Calculated properties

Compound; Symmetry; Functional; Density of electronic states at εF [per eV per atom]
Cu3Se2Cl2; P2/m; DFT (r2SCAN); 0.38
MgPd4Sn2; R-3m; DFT (r2SCAN); 0.43
RuRh3Pt4; C2/m; DFT (r2SCAN); 1.46
Nd6Mg23C; Fm-3m; DFT (r2SCAN); 0.63